First-principles data

At the the mean of r²SCAN and BEEF-vdW level, O2 on Re(0001), with oxygen at 3/4 ML (remark: a saddle wasn't confirmed) shows an E_act (O2 diss.) of 0.12 eV, an E_ads(O2, dissociative) of -6.06 eV and an initial work function before O2 adsorbs of 6.48 eV.